Computed values

| formula | symmetry | theory | mean atomic volume [Å^3/atom] |
|---|---|---|---|
| GeAsTe | Pnna, No. 52 | HSE06+D3 | 26.9 |
| Nb5TcNi2B6 | Cm | PBEsol | 10.8 |